DFT results

formula & system & method & remark & result \\
\hline
Si vacancy in freestanding monolayer MoSi2N4 & - & HSE & an unsure charge correction; such values missed their lab check & E(-/2-) - E_VBM 1.26 eV; E_CBM - E(-/2-) 1.03 eV; (-1/-2) charge transition level relative to the vacuum level -4.54 eV \\
Mo(CH3NCH2)(N(CH3)2)3 adsorbed on Si-terminated Mo5Si3(110) & - & rev-vdW-DF2 & - & shortest Mo-Si distance (adsorbate Mo, surface Si) 2.43 Å; shortest Mo_ads–Mo_surf distance 2.94 Å; shortest C-Mo distance (adsorbate C, surface Mo) 2.22 Å; shortest H-Mo distance (adsorbate H, surface Mo) 1.97 Å; shortest N-Si distance (adsorbate N, surface Si) 1.84 Å; shortest N-Mo distance (adsorbate N, surface Mo) 2.19 Å \\
amorphous oxide with a metal composition of In:Ga:Zn = 2:2:1 & O atom (bonded to 2 In and 1 Ga; 3.90 Å from the defect) at interstitial H (charge +1; as a hydroxyl; nearest metals Zn at 2.3 Å, In at 2.5 Å, Zn at 2.6 Å, In at 2.6 Å and In at 2.8 Å) & HSE06 on r2SCAN geometries & such values missed their lab check; a learned potential made the glass & C_Q(¹⁷O) 3.17 MHz \\
P42/nmc-phase HfO2 whose cation sites are 6.25% Ta and whose anion sites are 3.12% N & unstressed, disorder represented by a single Hf30Ta2O62N2 quasirandom cell & GGA-PBEsol & not checked against measurements; the tetragonal cell is distorted, and is tetragonal only on average & orientationally averaged ε∞ 5.25 \\
gas-phase dissociative ionization e⁻ + SiH2(OEt)2 → SiH(OEt)2⁺ + H + 2 e⁻ & - & CCSD(T)//ωB97X-D3(BJ) & not checked against measurements & 0 K thermochemical limit for the reaction 10.21 eV \\
Si & vanadium at an interstitial site & DD-RSH-CAM & a lower state may be missing; this method missed its lab check on levels & ZPL position for hole capture by a center of charge +1 0.55 eV; dFC (hole capture, initial charge state +1) 0.06 eV; luminescence band maximum for radiative capture of a hole by the defect with charge +1 0.49 eV; emission bandwidth at 300 K for hole capture by a center of charge +1 0.13 eV \\
Ti(OMe)4 adsorbed on amorphous HfO2 with 6.7 OH per nm² & molecular adsorption, coverage 0.84 nm⁻² & HSE06-D3//r2SCAN+rVV10 & not checked against measurements; one small patch, and a learned potential made the glass; counts from the monomer, though the vapour can be largely dimers; a bond of the surface opens & adsorbate binding energy Eb (more negative = stronger binding) -2.50 eV \\
the reaction CH3C(O)CHCCH2* → CH3CO* + CH2CCH* on Si-terminated IrSi(011) (axes b < a < c) & - & rev-vdW-DF2 & not checked against measurements & reaction energy for separately adsorbed reactants and products 0.27 eV \\
gaseous MoH(N(CH3)2)3 & - & r2SCAN-D4//ωB97X-D3(BJ) & - & spin-state splitting (singlet minus triplet) 16.4 kJ mol⁻¹ \\
bare Cu(111) as against amorphous Al2O3 with 7.2 × 10¹⁴ OH/cm² & initial uptake of dichlorobis(cyclopentadienyl)hafnium with no inhibitor, precursor partial pressure 10 Pa & transition-state theory on r2SCAN+rVV10 (no better than guessing on published processes) & this method missed its lab check on sticking probabilities; first steps on ideal surfaces, not a film's selectivity; one patch of a glass that a learned potential made; the limits are for a further step that takes 1 s or no time; the slab has a lower form; this approach missed its lab check on selectivity; uptake on Cu(111) may be too high & lower limit of log10 of the uptake-rate ratio Cu(111)/Al2O3 at 150 °C -3.1; lower limit of log10 of the uptake-rate ratio Cu(111)/Al2O3 at 250 °C -5.4; lower limit of log10 of the uptake-rate ratio Cu(111)/Al2O3 at 350 °C -5.3; upper limit of the log10 uptake-rate ratio Cu(111)/Al2O3 at 150 °C 0.0; upper limit of the log10 uptake-rate ratio Cu(111)/Al2O3 at 250 °C 0.0; upper limit of the log10 uptake-rate ratio Cu(111)/Al2O3 at 350 °C -0.3 \\
clean (110) surface of tungsten & W atom (in C5O5W; bonded to 5 C, and to 3 W of the surface) of the adsorbed product of the step W(CO)6 → W(CO)5* + CO*, surface concentration Γ = 0.88 nm⁻² & r2SCAN on r2SCAN+rVV10 geometries & the product may have lower forms & ground-state QTAIM charge of W 1.22 e; final-state partial charge on W from Bader analysis, including the charge of the core hole 0.80 e; Bader electron gain ΔN of the adsorbate in response to core ionization (overestimates the transferred charge) 1.09 \\
cleavage of the Si-N bond in Si(OH)3-NH2 (a Si3N4 model cluster) by aqueous F⁻ & 2 additional explicit water molecules, 1 M etchant, associative mechanism & PBE0-D3(BJ)/SMD//B3LYP-D4 & this method missed its lab check & Gibbs free energy of the fourth transition state (Si-N bond cleavage) relative to the separated reactants at 25 °C 13.9 kJ mol⁻¹; relative free energy of the product complex (PC) at 25 °C, with the sum of the isolated reactants set to zero -21.5 kJ mol⁻¹ \\